Computed values

r²SCAN on r²SCAN+rVV10 geometries predicts that a C atom (in a molecule with no bond to the surface; bonded to 2 H and 2 C; one of 2 alike) of intact adsorbed BuNH2 on hydroxylated α-Al$_2$O$_3$(0001) (15.3 bridging OH/nm²) (coverage 0.73 per nm²) has a Q$_{Bader}$ of C (ground state) of 0.02 e, a Bader charge on C in the core-hole state, including the charge of the hole of -1.07 e, an adsorbate Bader electron gain in the core-hole state (overstates charge transfer) of 0.06 and an initial-state C 1s CLS range over like atoms (max − min) of 0.06 eV.
r²SCAN on r²SCAN+rVV10 geometries predicts that a surface C atom (bonded to 3 C, and to Si of the adsorbate; 0.1 Å above the adsorbate-free surface's top heavy atom) beside reacted SiH4 (split into SiH3 (on C) and H (on C)) on bare (100) face of diamond, reconstructed 2×1 with symmetric dimers (coverage 0.99 per nm²) (remark: other products may be lower) has a Q$_{Bader}$ of C (ground state) of -0.61 e and a Bader charge on C in the core-hole state, including the charge of the hole of -1.18 e.
r²SCAN on r²SCAN+rVV10 geometries predicts that a C atom (bonded to 3 H and O; one of 3 alike) of intact adsorbed PO(OMe)3 on clean Cu(111) (coverage 1.14 per nm²) (remark: the hole is probably overscreened in this small cell) has a Bader charge on C in the core-hole state, including the charge of the hole of -0.67 e and an adsorbate Bader electron gain in the core-hole state (overstates charge transfer) of 0.51.
r²SCAN on r²SCAN+rVV10 geometries gives a C atom (bonded to 3 H and C; one of 4 alike) of intact adsorbed SiH3(NiPr2) on unpassivated germanium (100) in the p(2×2) tilted-dimer structure (coverage 0.78 per nm²) a Q$_{Bader}$ of C (ground state) of 0.02 e, a Bader charge on C in the core-hole state, including the charge of the hole of -1.09 e, an adsorbate Bader electron gain in the core-hole state (overstates charge transfer) of 0.15 and an initial-state C 1s CLS range over like atoms (max − min) of 0.16 eV.
r²SCAN on r²SCAN+rVV10 geometries predicts that a C atom (in C5H12CuSi; bonded to 3 H and Si; one of 3 alike) of the adsorbed product of the step O-H* + Cu(hfac)(vtms) → O-Cu(vtms)* + Hhfac (vtms = vinyltrimethylsilane) on monoclinic HfO$_2$(-111) hydroxylated to 2.3 bridged and 2.3 terminal OH groups/nm² (coverage 0.76 per nm²) (remark: the product may have lower forms) has a Q$_{Bader}$ of C (ground state) of -0.73 e, a Bader charge on C in the core-hole state, including the charge of the hole of -1.38 e, an adsorbate Bader electron gain in the core-hole state (overstates charge transfer) of 0.11 and an initial-state C 1s CLS range over like atoms (max − min) of 0.31 eV.
r²SCAN on r²SCAN+rVV10 geometries gives a C atom (bonded to 3 H and C) of intact adsorbed EtNH2 on unpassivated silicon (100) in the p(2×2) tilted-dimer structure (coverage 0.85 per nm²) a Q$_{Bader}$ of C (ground state) of 0.04 e, a Bader charge on C in the core-hole state, including the charge of the hole of -1.11 e and an adsorbate Bader electron gain in the core-hole state (overstates charge transfer) of 0.15.
r²SCAN on r²SCAN+rVV10 geometries gives a C atom (bonded to 3 H and Si; one of 3 alike) of intact adsorbed SiMe3F on clean Mo(110) (coverage 0.89 per nm²) (remark: at best metastable, as a reacted form is lower; the hole is probably overscreened in this small cell) a Bader charge on C in the core-hole state, including the charge of the hole of -1.47 e and an adsorbate Bader electron gain in the core-hole state (overstates charge transfer) of 0.30.